According to r²SCAN, Al3Sc (Pm-3m) (ordered fcc (L1_2), tensile axis ∥ [110], σij = 0 except for the axial component) (remark: this method missed its lab check) has an ideal tensile strength (first maximum of the true stress) of 11.2 GPa and a σ_ideal/E of 0.056.

At the ωB97X-D3(BJ) level, gaseous TiOBr2⁺ (doublet, cation of: dibromooxotitanium) shows a Hirshfeld charge on Ti of 0.90 e, a Hirshfeld charge on O of -0.24 e, a net charge on each Br atom from Hirshfeld population analysis of 0.17 e, a spin population (Hirshfeld) of the titanium atom of 0.00, a spin population (Hirshfeld) of the oxygen atom of 0.00 and a Hirshfeld ρs per Br atom of 0.50.

According to rev-vdW-DF2//PBE0-D3(BJ), the gas-phase reaction Nb(CH3)3Cl2 → Nb(CH3)2Cl2 + CH3 (remark: not checked against measurements) has an enthalpy change for the reaction at 298 K of 213.6 kJ mol⁻¹.

According to PBE0-D3(BJ) on r2SCAN+rVV10 geometries, the reaction P-O + HF → P-F + H-O of one molecule with one P-O bond in phosphosilicate glass with one P to eight Si (modelled as Si32P4O74) (at one 1.58 Å bond picked for a low transition state, with the attacked P bonded to 4 O, and the leaving O to 2 P at an angle of 132° to the bond) (remark: the glass is a bond-switching model; the highest of 3 saddles; the H passes by way of another atom; a higher saddle may lie on the way) has a calculated zone-center band gap of the transition-state supercell of 6.85 eV.